{"formula": "RuCpEt(CO)2 adsorbed on bare TiN(100)", "case": "coverage 0.86 per nm², intact", "xc": "r2SCAN+rVV10", "shortest bond from adsorbate C to surface Ti [Å]": 2.24, "shortest bond from adsorbate O to surface Ti [Å]": 2.13, "maximum adsorption-induced C–O bond length change [Å]": 0.079, "maximum adsorption-induced Ru–C bond length change [Å]": 0.032, "largest change in C–C bond distance upon adsorption [Å]": -0.013}
{"formula": "gas-phase reaction SiF4 + H2O → SiF3(OH) + HF", "xc": "PBE0-D3(BJ)", "reaction enthalpy at 298 K [kJ/mol]": 27.2, "reaction entropy ΔS_r (298 K, 1 bar) [J/(mol K)]": 17}
{"formula": "amorphous indium gallium zinc oxide with an atomic ratio of In:Ga:Zn = 3:1:2", "case": "In atom (bonded to 6 O; 2.69 Å from the defect) at interstitial H (charge -1; as a hydroxyl; nearest metals Zn at 2.3 Å, In at 2.4 Å, In at 2.7 Å, In at 2.8 Å and In at 3.0 Å)", "xc": "r2SCAN", "remark": "such values missed their lab check, which had only other elements; a learned potential made the glass; metals trap two of the electrons, and in HSE06 such forms are almost never as stable as charge +1; includes a lasting rearrangement of the glass; the sign means little, as η is near 1", "¹¹⁵In NMR quadrupolar coupling parameter C_Q [MHz]": -155, "asymmetry parameter η of the electric field gradient tensor": 0.92}
{"formula": "Sn(NMe2)4 adsorbed on bare β-Ga2O3(010)", "case": "coverage 0.73 per nm², intact", "xc": "RPBE-D3//r2SCAN+rVV10", "remark": "not checked against measurements; partly dissociated, with a bond stretched by over 18%; the surface is metastable, as it has a lower form", "E_ad (negative values indicate attraction to the surface) [eV]": -3.79}
{"formula": "rutile (TiO2)", "case": "point defect Ga_{Ti}, charge +1, spin 1, about Cs symmetry, nucleus: Ti with 6 O at 1.84 to 2.13 Å, 2.13 Å from the atom with the most spin, mean of 2 alike", "xc": "r2SCAN on HSE06 geometries", "C_Q(⁴⁷Ti) [MHz]": -13.8, "net unpaired spin inside the atomic Voronoi polyhedron [electrons]": -0.024}
{"formula": "unsupported 6-cation-layer HfO2 (100) slab cleaved from the antipolar Pbca phase", "case": "indexed on a 10.0 × 5.2 × 5.0 Å cell, at -1.5% biaxial strain, bare", "xc": "r2SCAN+rVV10", "remark": "not checked against measurements", "mean cation Bader charge Q_B in cation layer 1 from the higher-vacuum-level side [e]": 2.59, "mean cation Bader charge Q_B in cation layer 2 from the higher-vacuum-level side [e]": 2.64, "mean cation Bader charge Q_B in cation layer 3 from the higher-vacuum-level side [e]": 2.66, "mean cation Bader charge Q_B in cation layer 4 from the higher-vacuum-level side [e]": 2.66, "mean cation Bader charge Q_B in cation layer 5 from the higher-vacuum-level side [e]": 2.65, "mean cation Bader charge Q_B in cation layer 6 from the higher-vacuum-level side [e]": 2.57}
{"formula": "gaseous SbF2Cl", "case": "name: chlorodifluoroantimony", "xc": "ωB97X-D3(BJ)", "zero-point energy correction [eV]": 0.141}
{"formula": "rock salt-type AlN:Ca,Zr (16.7% Ca, 16.7% Zr, relative to all cations)", "case": "stress-free, one quasi-random Al32Ca8Zr8N48 cell", "xc": "HSE06 on r2SCAN+rVV10 geometries", "remark": "the same calculation in r2SCAN+rVV10 missed its lab check", "relative energy with respect to the wurtzite phase [meV per formula unit]": 234.1}
{"formula": "Σ9 (111)/(-1-15)[1-10] asymmetric tilt grain boundary in diamond-cubic C", "xc": "r2SCAN", "remark": "not checked against measurements", "work of separation of the perfect crystal along the grain boundary planes [J/m^2]": 12.16}
{"formula": "SiCl3OCH(CH2N(CH3)2)(CH3) adsorbed on the Ni termination of δ-Ni2Si(100) (unit cell with b < a < c)", "xc": "rev-vdW-DF2", "remark": "this method missed its lab check", "adsorption energy, with more negative values meaning stronger binding [eV]": -1.74, "formation energy (against CH4(g), NH3(g), H2O(g), SiH4(g), HCl(g) and H2(g)) [eV]": -0.57}
{"formula": "tetragonal MoSi2", "sg": "I4/mmm", "case": "point defect Nb_{Si}", "xc": "RPBE + defect scattering theory", "remark": "not checked against measurements; only the initial slope, as a whole at.% may add far less; may not be converged with the cell's size", "orientationally averaged specific residual resistivity (dilute limit) [μΩ cm per at.%]": 30.5}
{"formula": "Sn at the bcc Mo Σ17 (530)[001] symmetric tilt grain boundary", "case": "substituting for Mo 1.9 Å from the boundary plane, one solute atom per 0.87 nm²", "xc": "r2SCAN", "remark": "this method missed its lab check", "solute binding energy relative to a substitutional site in bulk Mo, negative if bound [eV]": -0.71}
{"formula": "trigonal Ta2N", "sg": "P-31m", "xc": "r2SCAN", "mean net Bader charge per Ta atom [e]": 0.90, "mean net Bader charge per N atom [e]": -1.81}
{"formula": "β-phase Si3N4(0001) with surface group densities of 6.0 nm⁻² (NH2) and 6.0 nm⁻² (NH)", "case": "reaction N-AlMeCl* + NH3 → N-AlCl(NH2)* + CH4 (co-reactant's ligand exchange; following N-H* + AlMe2Cl → N-AlMeCl* + CH4; the grafted Al is bonded to one N and two NH2 of the surface), 1.50 nm² cell", "xc": "r2SCAN+rVV10", "length of the newly formed Al-N bond in the product [Å]": 1.82, "length of the newly formed H-N bond in the product [Å]": 1.02}
{"formula": "bcc-W(110)/C/bcc-W(110) with an interfacial C areal density of 7 nm⁻²", "case": "listed from the bottom up, close-packed rows parallel", "xc": "r2SCAN", "remark": "this method missed its lab check; an idealized interface", "work of separation at the weakest cut [J/m^2]": 5.38}
{"formula": "Cu(H2PO2)(H2O)5⁺ (aq)", "case": "octahedral, doublet, ligand bound by 1 O; ligand, in any protonation state: hypophosphite", "xc": "ωB97M-V/SMD//B3LYP-D4 with no outer waters", "HOMO eigenvalue [eV]": -10.500, "lowest unoccupied MO energy (orbital may be spatially diffuse) [eV]": -0.806, "continuum solvation energy [kJ/mol]": -349.5, "dipole moment (origin at the center of mass) [D]": 11.27}
{"formula": "elementary step CH3C(CH)CHC(C)CH2* + * → CH3C(C)CHC(C)CH2* + H* on Ru(10-15)", "xc": "rev-vdW-DF2", "remark": "not checked against measurements", "ΔE_rxn (species adsorbed separately) [eV]": -0.95}
{"formula": "SnO2 (P42/mnm) with W on 3.12% of the Sn sites (8.6×10²⁰ cm⁻³)", "case": "periodic array of neutral dopants, at the undoped r2SCAN lattice, no spin-orbit coupling", "xc": "LAK on r2SCAN geometries", "remark": "not checked against measurements; the Fermi level is uncertain", "E_F − E_C [eV]": 1.030}
{"formula": "amorphous Al2O3 surface bearing 7.2 OH groups per nm²", "case": "inhibitor layer of 1-octanethiol (bound by OctSH + OH* → C8H17S* + H2O), 1.11 nm² cell", "xc": "rev-vdW-DF2//r2SCAN+rVV10", "remark": "r2SCAN+rVV10 missed its lab check on layers' densities and losses; one patch of a glass that a learned potential made; the full layer is unfavourable at 200 °C and 100 Pa; the slab has a lower form", "saturation uptake per unit area, until sites run out or further molecules gain over 0.7 eV less than the first [molecules per nm²]": 5.4}
{"formula": "interstitial H in amorphous In-Ga-Zn oxide (In:Ga:Zn = 3:2:1)", "case": "174-atom sample no. 4, Fermi level at the conduction band minimum, against ½H2", "xc": "r2SCAN", "remark": "a learned potential made the glass; not checked against measurements", "ΔE_f of the most stable configuration among the sites, q = +1 [eV]": -1.39, "minimum E_form over sites (q = -1, non-hydride structures omitted at q = -1) [eV]": 1.00}
{"formula": "amorphous indium gallium zinc oxide with an atomic ratio of In:Ga:Zn = 5:1:3", "case": "13 non-hydroxyl O atoms (those within 4 Å of the defect) at interstitial H (charge +1; as a hydroxyl; nearest metals Zn at 2.4 Å, In at 2.7 Å, In at 2.9 Å, In at 2.9 Å and In at 2.9 Å)", "xc": "r2SCAN", "remark": "not checked against measurements; a learned potential made the glass; includes a lasting rearrangement of the glass; without the cell's charged background, about 0.2 eV higher per unit of positive charge", "average O 1s XPS binding-energy shift (initial-state approximation, referenced to the same atoms without the defect) [eV]": -0.13}
{"formula": "cyclo-CCCH2CH2CCCH2CH_ads at the Rh(211) surface", "xc": "r2SCAN+rVV10//rev-vdW-DF2", "remark": "the same calculation in rev-vdW-DF2 missed its lab check; the slab's lower magnetic state isn't used", "formation energy (reference species: CH4(g), H2(g)) [eV]": 7.83}
{"formula": "dissociation of Si3H8* into SiH3SiH2SiH2* and H* on the Si-terminated CoSi2(111) surface precovered with 16.1 Si atoms/nm²", "case": "1.12 nm² cell", "xc": "RPBE//rev-vdW-DF2", "remark": "not checked against measurements", "ΔE_rxn (species adsorbed separately) [eV]": -0.80}
{"formula": "Cu3AsS4", "sg": "P-43m", "case": "r2SCAN structure", "xc": "HSE06", "G/A (ballistic) across (001) [×10¹⁵ S/m²]": 0.0675, "G/A (ballistic) across (110) [×10¹⁵ S/m²]": 0.0695, "G/A (ballistic) across (111) [×10¹⁵ S/m²]": 0.0683}
{"formula": "porous organosilicate glass (SiCOH) with two methyl groups to three Si (modelled as Si27C18O45H54)", "case": "reaction Si-CH3 + HCl → Si-Cl + CH4 of one molecule with one Si-CH3 bond, at one 1.84 Å bond picked for a low transition state, with the attacked Si bonded to O at 1.62, O at 1.62, O at 1.63 and C at 1.84 Å, and the leaving C to 3 H and 1 Si at angles of 111°, 111° and 112° to the bond", "xc": "transition-state theory on r2SCAN+rVV10", "remark": "not checked against measurements; the glass is a bond-switching model; may be several orders of magnitude too high; no tunnelling or back reaction", "base-10 logarithm of the unimolecular rate constant in s⁻¹ for reaction of the pre-reactive complex at 25 °C": -19.0, "decadic logarithm of the rate in s⁻¹, normalised per bond, with the dissolved molecules in equilibrium with 1 bar of gas at 25 °C": -19.9}
{"formula": "Ti adatom on TiSi(010) (FeB-type, Si/Ti-terminated)", "case": "ideal cut", "xc": "PBEsol", "remark": "the same calculation in r2SCAN missed its lab check on pure metals' adatoms; its lowest form is Ti on Si's site plus Si adatom; uses lower magnetic states in which it wasn't relaxed; this ideal face wouldn't be stable in equilibrium", "activation energy for migration across [001] [eV]": 1.49, "total activation energy of diffusion (E_form + E_mig), direction perpendicular to [001], stoichiometric crystal at 300 °C [eV]": 2.44, "saddle-point energy for hopping across [001], referenced to the unreconstructed defect [eV]": 0.79}
{"formula": "polar Pca2₁ Hf0.5Zr0.5O2 containing Ca on 3.12% of cation sites together with compensating O-site vacancies on 1.56% of O sites", "case": "clamped to the polar phase's (111) plane at +3% biaxial strain, in its own lowest orientation, one quasi-random Zr16Hf15CaO63 cell", "xc": "LDA", "remark": "not checked against measurements", "ΔE vs. polar Pca21 film [meV per formula unit]": 0.0}
{"formula": "SrNi3Ge2", "sg": "P63/mmc", "case": "r2SCAN structure", "xc": "r2SCAN + spin-orbit coupling", "G/A (ballistic) across (0001) [×10¹⁵ S/m²]": 0.130, "G/A (ballistic) across (10-10) [×10¹⁵ S/m²]": 0.715, "G/A (ballistic) across (11-20) [×10¹⁵ S/m²]": 0.695, "G/A (ballistic) across (10-11) [×10¹⁵ S/m²]": 0.695}
{"formula": "wurtzite GaN", "sg": "P63mc", "case": "Hf on Ga's site, charge +1, no free-carrier scattering, 1e20 defects/cm³, averaged over directions", "xc": "PBEsol (partly with r2SCAN force constants) + T-matrix and Boltzmann transport", "remark": "the same calculation in r2SCAN missed its lab check on dopants that give free carriers; the defect's scattering is probably a little low; from a small supercell, whose images affect the defect strongly", "phonon thermal conductivity at 300 K with defect-induced force-constant changes but no mass difference [W m-1 K-1]": 164}
{"formula": "orthorhombic ordered Hf0.5Zr0.5O2", "sg": "Cmmm", "case": "point defect N_{O}, on the 4g site with 1 Hf + 2 Zr neighbours at a mean 2.10 Å", "xc": "DD-RSH-CAM", "remark": "this method missed its lab check on levels", "emission FWHM at 300 K for electron capture in charge state 0 [eV]": 0.74}
{"formula": "zinc-blende InP", "case": "point defect P_{In}, in its lowest form at each charge", "xc": "r2SCAN", "(+1/0) thermodynamic transition level above the valence band edge [eV]": 0.83, "pressure coefficient of the (+1/0) transition level relative to the valence band maximum [meV/GPa]": -11, "pressure coefficient of the (+1/0) transition level relative to the conduction band, as depth below the CBM [meV/GPa]": 96}
{"formula": "Se vacancy with added O near the interface of amorphous HfO2 on monolayer WSe2", "case": "1.6 Å into the monolayer WSe2 from interface 1", "xc": "HSE06+D3(BJ)", "remark": "one site in one model; not checked against measurements", "passivation reaction energy (negative if exothermic) exchanging atoms with O2 molecules (Fermi level at mid-gap of monolayer WSe2) [eV]": -4.50, "passivation reaction energy (negative if exothermic) from H2O, releasing H2 (Fermi level at mid-gap of monolayer WSe2) [eV]": -1.88}